First-principles data

Q: What does PBEsol give for LaAl2Sb [P4/mmm] (on the lattice of LaSn2Sb)?
A: The density of electronic states g(E) within roughly 0.2 eV on either side of the Fermi level is 0.605 states/eV per atom and the Fermi-surface average of v_F is 6.275 10⁵ m/s.